Simulation summary

We ran r2SCAN on a (010)-oriented SrCa<sub>3</sub>Zn surface (#8) (8.2 Å thick) and found that its mean distance to the nearest neighbour is 3.193 Å, its distance between the film's outermost nuclei is 6.740 Å and its shortest distance between two atoms is 3.002 Å.
When a (100)-oriented BaPd<sub>2</sub>P<sub>4</sub> surface (#139) (10.2 Å thick) is calculated with r2SCAN, the mean distance to the nearest neighbour is 2.387 Å, the distance between the film's outermost nuclei is 10.06 Å and the shortest distance between two atoms is 2.175 Å.
We ran HSE06 on the (001) surface of KMnO4 (Pnma) (3.7 Å film) and found that its mean distance to the nearest neighbour is 1.785 Å, its distance between the film's outermost nuclei is 3.070 Å and its shortest distance between two atoms is 1.569 Å.
When a 2D form of SnHgSe<sub>2</sub> (#160) (layer count 3) is calculated with r2SCAN+D3(BJ), the mean distance to the nearest neighbour is 2.673 Å, the height between the outermost atoms is 21.14 Å and the mean spacing of the layers is 8.027 Å.
We ran r2SCAN on a (110)-oriented Y<sub>2</sub>NiP surface (#38) (8.3 Å thick) and found that its mean distance to the nearest neighbour is 2.620 Å, its distance between the film's outermost nuclei is 6.735 Å and its shortest distance between two atoms is 2.432 Å.
We ran HSE06 on the (11-20) surface of TlCdCrCl6 (P312) (13.0 Å film) and found that its mean distance to the nearest neighbour is 2.436 Å, its distance between the film's outermost nuclei is 12.90 Å and its shortest distance between two atoms is 2.242 Å.
We ran r2SCAN on the (100) surface of YGa4 (Imma) (4.4 Å film) and found that its mean distance to the nearest neighbour is 2.683 Å, its distance between the film's outermost nuclei is 2.459 Å and its shortest distance between two atoms is 2.489 Å.
When a (10-10) surface slab of MgCd<sub>3</sub>Zn<sub>2</sub>S<sub>6</sub> (thickness ≈ 12 Å, indexed as {11-20} in the underlying hexagonal cell, O substituted for the outermost S) is calculated with PBEsol, the mean distance to the nearest neighbour is 2.243 Å, the height between the outermost atoms is 10.04 Å and the distance from a replaced site to the nearest atom of the rest of the film is 1.853 Å.
When a (110)-oriented CoPtNi<sub>3</sub>Al<sub>3</sub> surface (#99) (10.0 Å thick) is calculated with r2SCAN, the mean distance to the nearest neighbour is 2.410 Å, the distance between the film's outermost nuclei is 8.297 Å and the shortest distance between two atoms is 2.314 Å.
We ran HSE06 on the (010) surface of Y4N2S2Se (C2/m) (5.7 Å film) and found that its mean distance to the nearest neighbour is 2.353 Å, its distance between the film's outermost nuclei is 4.281 Å and its shortest distance between two atoms is 2.074 Å.
When a 2D form of Pt<sub>5</sub>Se<sub>9</sub>Te (#8) (1-layer slab) is calculated with r2SCAN+D3(BJ), the mean distance to the nearest neighbour is 2.514 Å, the height between the outermost atoms is 2.983 Å, the lattice constant a is 3.714 Å and the lattice constant b is 32.15 Å.
When a (110)-oriented BaCaZnIn surface (#216) (11.1 Å thick) is calculated with PBEsol, the mean distance to the nearest neighbour is 3.202 Å, the distance between the film's outermost nuclei is 9.094 Å and the shortest distance between two atoms is 3.134 Å.
We ran HSE06+D3 on a 2D form of CdSbO<sub>2</sub>F (#11) (layer count 2) and found that its mean distance to the nearest neighbour is 2.059 Å, its height between the outermost atoms is 9.969 Å and its mean spacing of the layers is 5.175 Å.
We ran r2SCAN on a (010)-oriented MgHg<sub>4</sub>SeTe<sub>4</sub> surface (#44) (4.6 Å thick) and found that its mean distance to the nearest neighbour is 2.697 Å, its distance between the film's outermost nuclei is 3.338 Å and its shortest distance between two atoms is 2.500 Å.
When a (11-20)-oriented cesium hexafluoroaurate surface (#148) (4.0 Å thick) is calculated with r2SCAN, the mean distance to the nearest neighbour is 2.056 Å, the distance between the film's outermost nuclei is 2.960 Å and the shortest distance between two atoms is 1.910 Å.
We ran r2SCAN on a (110)-oriented Zr<sub>2</sub>Co<sub>2</sub>Sn surface (#65) (11.2 Å thick) and found that its mean distance to the nearest neighbour is 2.544 Å, its distance between the film's outermost nuclei is 9.837 Å and its shortest distance between two atoms is 2.470 Å.